Formula	Symmetry	Theory	Quadrupole coupling size (Pd) [MHz]	Highest NQR line (Pd) [MHz]	Field gradient Vzz (Sn) [×10²¹ V/m²]	Field gradient's asymmetry (Sn)	Field gradient Vzz (Si) [×10²¹ V/m²]	Field gradient's asymmetry (Si)
SnPdBaSi$_{2}$	I4mm, no. 107	r2SCAN	17.6	5.28	-5.89	0.00	4.14	0.25